Computed values

## Σ5 (310)[001] symmetric tilt coincidence-site-lattice boundary in CsCl-type NiAl with Sn occupying the Ni site, Ni substitutional site, 1.2 Å off the boundary plane, 1 solute/0.78 nm²
r2SCAN results
remark: not checked against measurements
energy change on moving the solute from a substitutional site in bulk NiAl to the segregation site: -1.82 eV